one Ti adatom on free-standing graphene with an isolated C vacancy at a biaxial tensile strain of 6%, adatom at its adsorption site, supercell with 71 sheet atoms
functional: r2SCAN+rVV10
work function on the adatom side of the sheet: 4.18 eV

pseudomorphic Hf on Mg(0001), 3 monolayers
functional: r2SCAN+rVV10
work function Φ: 4.34 eV
shortest distance between the first layer and substrate Mg atoms: 3.18 Å
magnitude of the topmost atomic layer's Hirshfeld magnetic moment per atom (spin only): 0.84 μ_B
d-band center of the top layer relative to the Fermi level: 1.76 eV

an adlayer of CH3C on Mo/Si-terminated tetragonal MoSi2(110), 1.25 nm² cell
functional: rev-vdW-DF2
remark: the surface itself rearranges
work function for an areal density of 8.8 adsorbates per nm²: 3.51 eV
mean atoms-in-molecules (Bader) net charge per adsorbate at 8.8 per square nanometre: -1.46 e
work function for an areal density of 9.6 adsorbates per nm²: 3.52 eV
mean atoms-in-molecules (Bader) net charge per adsorbate at 9.6 per square nanometre: -1.46 e
work function for an areal density of 10.4 adsorbates per nm²: 3.51 eV
mean atoms-in-molecules (Bader) net charge per adsorbate at 10.4 per square nanometre: -1.47 e

Ru on Rh(111) in pseudomorphic registry, 3-layer film
functional: r2SCAN+rVV10
remark: the slab's magnetism may be an artefact
work function Φ: 5.13 eV
shortest distance between the first layer and substrate Rh atoms: 2.66 Å
q$_{Bader}$ per atom (first layer): 0.06 e
magnitude of the topmost atomic layer's Hirshfeld magnetic moment per atom (spin only): 0.00 μ_B
d-band center of the top layer relative to the Fermi level: -1.61 eV

CH* on Ir(111), simulation cell of 1.03 nm² in the surface plane
functional: rev-vdW-DF2
work function for an areal density of 1.0 adsorbates per nm²: 5.52 eV
mean atoms-in-molecules (Bader) net charge per adsorbate at 1.0 per square nanometre: -0.31 e
work function for an areal density of 3.9 adsorbates per nm²: 4.89 eV
mean atoms-in-molecules (Bader) net charge per adsorbate at 3.9 per square nanometre: -0.31 e
work function for an areal density of 5.8 adsorbates per nm²: 4.53 eV
mean atoms-in-molecules (Bader) net charge per adsorbate at 5.8 per square nanometre: -0.30 e

clean NiAl(110) surface after uptake of 4.3 Cl atoms/nm², lateral cell area of 0.92 nm²
functional: r2SCAN+rVV10
remark: this method missed its lab check on level shifts
work function Φ: 4.90 eV
change in work function from the unmodified surface: 0.03 eV

layer of F adatoms on the (0001) surface of Ru, simulation cell of 1.02 nm² in the surface plane
functional: rev-vdW-DF2
work function for an areal density of 1.0 adsorbates per nm²: 5.42 eV
mean atoms-in-molecules (Bader) net charge per adsorbate at 1.0 per square nanometre: -0.64 e
work function for an areal density of 3.9 adsorbates per nm²: 5.86 eV
mean atoms-in-molecules (Bader) net charge per adsorbate at 3.9 per square nanometre: -0.63 e
work function for an areal density of 5.9 adsorbates per nm²: 6.26 eV
mean atoms-in-molecules (Bader) net charge per adsorbate at 5.9 per square nanometre: -0.62 e

adlayer of TiCp on Al-terminated Al3Ti(110), simulation cell of 1.87 nm² in the surface plane
functional: rev-vdW-DF2
remark: at best metastable in rev-vdW-DF2; a forced packing, past saturation
work function for an areal density of 4.8 adsorbates per nm²: 3.25 eV
mean atoms-in-molecules (Bader) net charge per adsorbate at 4.8 per square nanometre: 0.19 e

initially bare cubic TaN(100), after replacing 1.3 N per nm² by O, lateral cell area of 0.77 nm²
functional: rev-vdW-DF2//r2SCAN+rVV10
remark: a rebuilt layer, which a real surface needn't reach; r2SCAN+rVV10's magnetism here may be an artefact; the starting surface has a lower form
work function Φ: 4.27 eV
change in work function from the unmodified surface: 0.76 eV

F/PtSi(011), Si-terminated, axes b < a < c, simulation cell of 1.58 nm² in the surface plane
functional: rev-vdW-DF2
remark: the surface itself rearranges; lies above a mixture of thinner and denser layers in rev-vdW-DF2; may be far too high, as forms that rebuild the surface were set aside
work function for an areal density of 7.6 adsorbates per nm²: 6.51 eV
mean atoms-in-molecules (Bader) net charge per adsorbate at 7.6 per square nanometre: -0.84 e

adsorbed Rh atoms on the Si-terminated RhSi(011) facet, MnP prototype, axis order b < a < c, simulation cell of 1.58 nm² in the surface plane
functional: rev-vdW-DF2
work function for an areal density of 0.6 adsorbates per nm²: 4.74 eV
mean atoms-in-molecules (Bader) net charge per adsorbate at 0.6 per square nanometre: -0.63 e

clean TiN(100), full inhibitor layer of diethyl disulfide (bound by Et2S2 → 2 C2H5S*), supercell area 1.78 nm², surface density 2.8 molecules per nm²
functional: r2SCAN+rVV10
remark: its electronic state is in doubt
work function Φ: 3.63 eV

Co on Ni(110) in pseudomorphic registry, 1 ML
functional: r2SCAN+rVV10
remark: the program warned about an electronic state
work function Φ: 4.40 eV
shortest distance between the first layer and substrate Ni atoms: 2.37 Å
q$_{Bader}$ per atom (first layer): 0.15 e
magnitude of the topmost atomic layer's Hirshfeld magnetic moment per atom (spin only): 2.05 μ_B
d-band center of the top layer relative to the Fermi level: -1.90 eV

aluminum (Fm$\bar{3}$m, cubic), isolated 0.23 nm thick (111) slab, thickness of 1 atomic plane
functional: RPBE on rescaled r2SCAN geometries
remark: this method missed its lab check on elements' work functions
work function: 4.26 eV

ruthenium aluminide (Pm$\bar{3}$m, cubic), isolated 0.75 nm thick (100) slab, thickness 5 atomic layers, two Al-terminated surfaces, plus an ordered top-side O adlayer, areal density 5.6 at./nm²
functional: PBEsol on rescaled r2SCAN geometries
remark: this method missed its lab check on elements' work functions
mean work function φ (upper and lower surfaces): 3.93 eV

Cu(111) surface carrying 9.1 adsorbed oxygen atoms per nm², with no termination before adsorption, lateral cell area of 0.66 nm²
functional: r2SCAN+rVV10
remark: a rebuilt layer, which a real surface needn't reach; this method missed its lab check on level shifts
work function Φ: 4.80 eV
change in work function from the unmodified surface: -0.14 eV